First-principles data

r2SCAN run on CaMgZn2In [I-4m2, #119] finished: lowest zone-center optical phonon frequency (negative if imaginary) = 91.76 cm^-1
rev-vdW-DF2 run on ScSi2 [Cmcm] finished: density of states within about 0.2 eV of the Fermi energy = 0.372 states/eV per atom
HSE06 run on AuGaSTe [Cc, #9] finished: formation enthalpy = -0.4 eV per atom
PBEsol run on ScAgS2 [C2, #5] finished: V/N = 19 Å^3/atom
LDA run on PdSi2 [Fm-3m], on the lattice of PdAl2 finished: density of states within about 0.2 eV of the Fermi energy = 0.329 states/eV per atom, average band velocity magnitude at EF = 7.928 10⁵ m/s
GFN1-xTB (tight binding) run on ordered Ge0.2Si0.8C [I-4m2, #119], using the SnSi4C5 cell parameters finished: computed bandgap = 2.0 eV
PET-OMat-S (machine-learned potential) run on WRh4Al3 [P4/mmm, #123] finished: formation enthalpy = -0.8 eV per atom
optPBE-vdW run on BaRhSbO6 [P312, #149] finished: stiffness matrix element C44 = 32.01 GPa, maximum spin magnetic moment on a single atom = 1.007 μB, Poisson's ratio from the Hill-averaged bulk and shear moduli = 0.324, longitudinal sound speed in the polycrystalline material = 4.985 km/s, transverse elastic wave velocity in the polycrystal = 2.543 km/s, Debye temperature from elastic wave velocities = 337.7 K